RPBE//rev-vdW-DF2 run on tmm adsorbed on Al-terminated θ-CuAl2(001), tmm: trimethylenemethane (remark: the same calculation in rev-vdW-DF2 missed its lab check) finished: formation energy (against CH4(g) and H2(g)) = 3.64 eV